DFT results

- MgVO3 [Cmcm], transition: Néel: HSE06 fit to orders MFA antiferromagnetic ordering temperature T_N by total-energy mapping with the HSE06 hybrid functional 12 K, HSE06 Weiss constant from a fit to ordered spin states 8 K, width of the magnon spectrum from mapping HSE06 energies of magnetic orders onto a spin model 13 meV, HSE06 magnon velocity vm by the energy-mapping method 0.9 km/s
- FeVMoO7 [P-1], transition: Néel: HSE06 fit to orders MFA antiferromagnetic ordering temperature T_N by total-energy mapping with the HSE06 hybrid functional 10 K, HSE06 Weiss constant from a fit to ordered spin states -22 K, width of the magnon spectrum from mapping HSE06 energies of magnetic orders onto a spin model 2 meV, HSE06 magnon velocity vm by the energy-mapping method 0.8 km/s